[r²SCAN] cubic MgCu4Sn (space group No. 216): imaginary part of the dielectric constant due to interband transitions at 3 eV = 12, imaginary part of the dielectric constant due to interband transitions at 5 eV = 6.7
[r²SCAN] tetragonal NpRh2Ge2 (space group No. 139): imaginary part of the dielectric constant due to interband transitions at 3 eV = 13, imaginary part of the dielectric constant due to interband transitions at 5 eV = 8.3
[r²SCAN] MnPd3Au2 (space group Cmmm): imaginary part of the dielectric constant due to interband transitions at 3 eV = 13, imaginary part of the dielectric constant due to interband transitions at 5 eV = 5.1
[r²SCAN] tetragonal Ba2Pt4Ga3Sn (space group No. 115): imaginary part of the dielectric constant due to interband transitions at 3 eV = 7.8, imaginary part of the dielectric constant due to interband transitions at 5 eV = 6.1
[r²SCAN] orthorhombic YPtZn4 (space group No. 63): imaginary part of the dielectric constant due to interband transitions at 0.5 eV = 124, imaginary part of the dielectric constant due to interband transitions at 0.75 eV = 78, imaginary part of the dielectric constant due to interband transitions at 1 eV = 54, imaginary part of the dielectric constant due to interband transitions at 1.25 eV = 35, imaginary part of the dielectric constant due to interband transitions at 1.5 eV = 26, imaginary part of the dielectric constant due to interband transitions at 2 eV = 14
[r²SCAN] tetragonal LaAg2SnGe (space group No. 107): imaginary part of the dielectric constant due to interband transitions at 3 eV = 14, imaginary part of the dielectric constant due to interband transitions at 5 eV = 8.8
[r²SCAN] tetragonal Mg3Ag12Ga (space group No. 123): imaginary part of the dielectric constant due to interband transitions at 0.5 eV = 64, imaginary part of the dielectric constant due to interband transitions at 0.75 eV = 22, imaginary part of the dielectric constant due to interband transitions at 1 eV = 10, imaginary part of the dielectric constant due to interband transitions at 1.25 eV = 4.7, imaginary part of the dielectric constant due to interband transitions at 1.5 eV = 3.0, imaginary part of the dielectric constant due to interband transitions at 2 eV = 3.1
[r²SCAN] tetragonal Y2Ni4ZnAs3 (space group No. 115): imaginary part of the dielectric constant due to interband transitions at 3 eV = 9.7, imaginary part of the dielectric constant due to interband transitions at 5 eV = 9.0
[r²SCAN] monoclinic PtAuZn (space group No. 10): imaginary part of the dielectric constant due to interband transitions at 3 eV = 9.3, imaginary part of the dielectric constant due to interband transitions at 5 eV = 6.3
[r²SCAN] hexagonal TiAl3C3 (space group No. 194): imaginary part of the dielectric constant due to interband transitions at 0.5 eV = 0.13, imaginary part of the dielectric constant due to interband transitions at 0.75 eV = 0.62, imaginary part of the dielectric constant due to interband transitions at 1 eV = 1.3, imaginary part of the dielectric constant due to interband transitions at 1.25 eV = 2.3, imaginary part of the dielectric constant due to interband transitions at 1.5 eV = 3.4, imaginary part of the dielectric constant due to interband transitions at 2 eV = 6.1
[r²SCAN] orthorhombic SrAgSn (space group No. 44): imaginary part of the dielectric constant due to interband transitions at 0.5 eV = 15, imaginary part of the dielectric constant due to interband transitions at 0.75 eV = 5.0, imaginary part of the dielectric constant due to interband transitions at 1 eV = 5.2, imaginary part of the dielectric constant due to interband transitions at 1.25 eV = 9.5, imaginary part of the dielectric constant due to interband transitions at 1.5 eV = 11, imaginary part of the dielectric constant due to interband transitions at 2 eV = 23
[r²SCAN] MgZr2Ni2 (space group P4/mbm): imaginary part of the dielectric constant due to interband transitions at 0.5 eV = 84, imaginary part of the dielectric constant due to interband transitions at 0.75 eV = 59, imaginary part of the dielectric constant due to interband transitions at 1 eV = 35, imaginary part of the dielectric constant due to interband transitions at 1.25 eV = 33, imaginary part of the dielectric constant due to interband transitions at 1.5 eV = 23, imaginary part of the dielectric constant due to interband transitions at 2 eV = 20
[r²SCAN] cubic YCo4Zn (space group No. 216): imaginary part of the dielectric constant due to interband transitions at 3 eV = 11, imaginary part of the dielectric constant due to interband transitions at 5 eV = 8.1
[r²SCAN] tetragonal ScTa2Ir9 (space group No. 123): imaginary part of the dielectric constant due to interband transitions at 3 eV = 28, imaginary part of the dielectric constant due to interband transitions at 5 eV = 13
[r²SCAN] hexagonal CuSnP (space group No. 187): imaginary part of the dielectric constant due to interband transitions at 3 eV = 27, imaginary part of the dielectric constant due to interband transitions at 5 eV = 7.8
[r²SCAN] monoclinic MgAu8In2 (space group No. 12): imaginary part of the dielectric constant due to interband transitions at 0.5 eV = 118, imaginary part of the dielectric constant due to interband transitions at 0.75 eV = 74, imaginary part of the dielectric constant due to interband transitions at 1 eV = 44, imaginary part of the dielectric constant due to interband transitions at 1.25 eV = 28, imaginary part of the dielectric constant due to interband transitions at 1.5 eV = 23, imaginary part of the dielectric constant due to interband transitions at 2 eV = 14
[r²SCAN] cubic Fe2TiGa (space group No. 225): imaginary part of the dielectric constant due to interband transitions at 3 eV = 19, imaginary part of the dielectric constant due to interband transitions at 5 eV = 9.7
[r²SCAN] tetragonal LaRhAs (space group No. 109): imaginary part of the dielectric constant due to interband transitions at 0.5 eV = 27, imaginary part of the dielectric constant due to interband transitions at 0.75 eV = 15, imaginary part of the dielectric constant due to interband transitions at 1 eV = 21, imaginary part of the dielectric constant due to interband transitions at 1.25 eV = 25, imaginary part of the dielectric constant due to interband transitions at 1.5 eV = 17, imaginary part of the dielectric constant due to interband transitions at 2 eV = 21
[r²SCAN] rhombohedral Fe2ZnC (space group No. 160): imaginary part of the dielectric constant due to interband transitions at 3 eV = 13, imaginary part of the dielectric constant due to interband transitions at 5 eV = 14
[r²SCAN] GdCo2B2 (space group I4/mmm): imaginary part of the dielectric constant due to interband transitions at 3 eV = 9.8, imaginary part of the dielectric constant due to interband transitions at 5 eV = 8.1
[r²SCAN] tetragonal Ca2CuAl7 (space group No. 115): imaginary part of the dielectric constant due to interband transitions at 0.5 eV = 26, imaginary part of the dielectric constant due to interband transitions at 0.75 eV = 46, imaginary part of the dielectric constant due to interband transitions at 1 eV = 32, imaginary part of the dielectric constant due to interband transitions at 1.25 eV = 26, imaginary part of the dielectric constant due to interband transitions at 1.5 eV = 26, imaginary part of the dielectric constant due to interband transitions at 2 eV = 32
[r²SCAN] tetragonal Zr10AlSnSb4 (space group No. 97): imaginary part of the dielectric constant due to interband transitions at 0.5 eV = 65, imaginary part of the dielectric constant due to interband transitions at 0.75 eV = 44, imaginary part of the dielectric constant due to interband transitions at 1 eV = 35, imaginary part of the dielectric constant due to interband transitions at 1.25 eV = 25, imaginary part of the dielectric constant due to interband transitions at 1.5 eV = 20, imaginary part of the dielectric constant due to interband transitions at 2 eV = 15
[r²SCAN] triclinic CdSnGeAsP (space group No. 1): imaginary part of the dielectric constant due to interband transitions at 3 eV = 18, imaginary part of the dielectric constant due to interband transitions at 5 eV = 11
[r²SCAN] orthorhombic TaNi2B2 (space group No. 36): imaginary part of the dielectric constant due to interband transitions at 3 eV = 15, imaginary part of the dielectric constant due to interband transitions at 5 eV = 9.5